Simulation summary

| formula | case | functional | remark | net growth per cycle of scandium at a deposition temperature of 100 °C [atoms/nm²] |
|---|---|---|---|---|
| thermal ALD of ScSi on Sc/Si-terminated ScSi(010) (axes c < a < b) from ScCp3, then Si3H8 | doses: 10 Pa for 2 s then 100 Pa for 10 s, with 5 s purges | a mean-field microkinetic model on r²SCAN+rVV10//rev-vdW-DF2 (worse than guessing on published processes) | this model missed its lab check; the model has no silicide that is richer in Si; the precursor already loosens a ligand as it lands; the model has no sink for the precursor's carbon, so any that stays limits growth; no growth of ScSi; that may be false, as this functional puts deposition too far uphill | 0.00 |